{"formula": "InAlNSb", "sg": "#156", "case": "neutral Al vacancy (V_Al), pure-element reservoirs, 36-atom supercell", "xc": "GGA-PBE", "remark": "doubtful: it includes the strain energy of another functional's geometry", "formation energy [eV]": 0.62}
{"formula": "(110) zinc telluride surface", "case": "film thickness 8.7 Å", "xc": "GGA-PBE", "mean distance to the nearest neighbour [Å]": 2.621, "distance between the film's outermost nuclei [Å]": 6.968, "shortest distance between two atoms [Å]": 2.613}
{"formula": "(010) TiPtSi2 surface", "sg": "#26", "case": "film thickness 9.4 Å", "xc": "r²SCAN", "work function [eV]": 4.85}
{"formula": "Fe4Co", "sg": "C2/m", "case": "(001) surface, 10.3 Å film", "xc": "r²SCAN", "remark": "doubtful", "work function [eV]": 4.69}
{"formula": "InGaP2", "sg": "Pmn21", "measured": "Ga0.5In0.5P (alloy, F-43m): band gap = 1.9 eV (298 K, direct, disordered, lattice-matched to GaAs, spectroscopic ellipsometry)", "xc": "HSE06@PBE", "computed smallest direct gap [eV]": 1.837}
{"formula": "Sr3GaN3", "sg": "#176", "xc": "HSE06@PBE", "computed smallest direct gap [eV]": 1.631}
{"formula": "(0001) omega-phase titanium surface", "case": "film thickness 6.5 Å", "measured": "Ti (phase not stated): mean surface energy = 1.7 J/m² (high temperature, printed temperature unit doubtful)", "xc": "PET-OMat-S (machine-learned potential)", "surface energy [J/m²]": 1.79}
{"formula": "CsCNS", "sg": "Pnma", "case": "Sb substituting for S, 12.5% Sb", "xc": "r2SCAN+D3(BJ)-ATM", "net spin moment of the cell [μB]": 1, "largest spin moment on one atom [μB]": 0.103}
{"formula": "Al5GaP2As3Sb", "sg": "#8", "xc": "GGA-PBEsol", "electron effective mass [electron masses]": 0.31}
{"formula": "K3Ca2SbO6", "sg": "#70", "case": "neutral Ca vacancy (V_Ca), 24 atoms/cell", "xc": "GGA-PBEsol", "mean outward shift of the defect site's first shell of neighbours [Å]": 0.172, "largest shift of a host atom [Å]": 0.204}
{"formula": "PdTa2S3Se3", "sg": "#8", "case": "sheet, 1-layer-thick film", "xc": "PET-OMat-S (machine-learned potential)", "remark": "doubtful: it includes the strain energy of another functional's geometry", "formation energy [eV per atom]": -0.77}
{"formula": "CdI2-type magnesium dibromide", "sg": "#164", "case": "sheet, number of layers: 4", "xc": "PBE+D3(BJ)", "ionization energy [eV]": 7.27}